DFT results

Calculations on In-site-doped InP (F-43m) with 6.1×10²⁰ Hf atoms per cm³ (3.12% of that sublattice) (periodic impurity array (q = 0), undoped r2SCAN+rVV10 latt. params., w/o SOC) with TASK on r2SCAN geometries (remark: not checked against measurements) yield a Hf character of the CBM of 0.2 % and a difference in conduction band edge energy between spin channels (minority minus majority) of 0.018 eV.